Computed values

Formula; Space group; Case; Theory; Result
IrNiSn4; P4/mmm; on the lattice of CoNiSn4; BEEF-vdW; density of states within about 0.2 eV of the Fermi level 0.351 states/eV per atom
InGeSb; Cm; -; BEEF-vdW; "density of states within about 0.2 eV of the Fermi level 0.608 states/eV per atom; mean Fermi velocity 8.666 10⁵ m/s"